Calculated properties

trigonal RaPbSeO₆ in P312 by r2SCAN meta-GGA => conduction-band effective mass 0.40 m0
ZrPd5 in Cmmm by DFT-LDA => mean density of states in a window of roughly ±0.2 eV centred on EF 0.449 states/eV per atom
Gd3C in Immm by PET-OMat-S (machine-learned potential) => ΔEf -0.15 eV per atom
KTl2TaSe4 in I-42m by PET-OMAD-S (machine-learned potential) => elastic stiffness c11 47.59 GPa, elastic stiffness c12 7.65 GPa, elastic stiffness c13 7.14 GPa, elastic stiffness c33 31.16 GPa, elastic stiffness c44 -3.82 GPa
monoclinic YInSc₂Al₂N₆ in Cm by MACE-MPA-0 (machine-learned potential) => volume 11.3 Å3/atom
tetragonal ordered Hf₁.₅Zr₀.₅CN in P4/mmm by PET-OMat-S (machine-learned potential) => volume 12.2 Å3/atom
orthorhombic Cs₂AuAs (cesium gold arsenide) in Cmcm by r2SCAN meta-GGA => conduction-band effective mass 0.42 m0
tetragonal MgNi₂B₂ (magnesium nickel boride) in I4/mmm by MACE-MPA-0 (machine-learned potential) (remark: without LO-TO splitting) => highest-frequency Γ mode without LO–TO splitting 586 1/cm
orthorhombic intermetallic Nb₅W in Cmmm by DFT (PBEsol) => volume 17.1 Å3/atom
trigonal Fe₂Si (iron silicide) in P3̄m1 by WC => mean density of states in a window of roughly ±0.2 eV centred on EF 0.559 states/eV per atom, degree of spin polarisation around EF 58.50 %, largest local spin magnetic moment μ_spin 2.513 μB
tetragonal intermetallic Y₃PdLi₂ in P4/mmm by MACE-MPA-0 (machine-learned potential) => volume 24.2 Å3/atom
orthorhombic Cs₂SiP₂ in Ibam by r2SCAN+D4 (remark: doubtful: it includes the strain energy of another functional's geometry) => ΔEf -0.61 eV per atom